DFT results

- thermal ALD of Rh on Rh(111) from Rh(acac)3, then SiH4, doses: 10 Pa for 2 s then 100 Pa for 10 s, with 5 s purges, acac: acetylacetonate: a mean-field microkinetic model on RPBE//rev-vdW-DF2 (worse than guessing on published processes) (remark: this model missed its lab check; the model has no sink for the precursor's carbon, so any that stays limits growth; no growth of Rh, with solid Si favoured; that may be false, as this functional puts deposition too far uphill) net Rh gain per ALD cycle at a substrate temperature of 200 °C 0.00 atoms/nm², net Rh gain per ALD cycle at a substrate temperature of 300 °C 0.00 atoms/nm², net Rh gain per ALD cycle at a substrate temperature of 400 °C 0.00 atoms/nm²